Simulation summary

The exchange of a solute Zr atom with a neighboring Ag vacancy in Ag (Fm-3m, #225) (2.9 Å jump with fractional vector 0, 0.5, 0.5) was studied in DFT-PBEsol (remark: not checked against measurements; may depend on the cell's size), where its migration barrier equals 0.58 eV.
The exchange of a solute Re atom with a neighboring Cu vacancy in Cu (Fm-3m, #225) (2.53 Å jump with fractional vector 0, 0.5, 0.5) was studied in DFT-PBEsol (remark: not checked against measurements; not relaxed in its magnetic state), where its migration barrier equals 1.12 eV.
The exchange of a solute Cr atom with a neighboring Al vacancy in Al (Fm-3m, #225) (2.83 Å jump with fractional vector 0, 0.5, 0.5) was studied in DFT-PBEsol (remark: not checked against measurements), where its migration barrier equals 1.25 eV.
The exchange of a solute Nb atom with a neighboring Au vacancy in Au (Fm-3m, #225) (2.92 Å jump with fractional vector 0, 0.5, 0.5) was studied in RPBE (remark: not checked against measurements; sensitive to the k-points; not relaxed in its magnetic state; may depend on the cell's size), where its migration barrier equals 1.08 eV.
Within RPBE, the exchange of a solute Co atom with a neighboring Ru vacancy in Ru (P6<sub>3</sub>/mmc, #194) (2.64 Å jump with fractional vector 0.33, 0.67, 0.5) (remark: not checked against measurements) is found to have a migration barrier of 1.51 eV.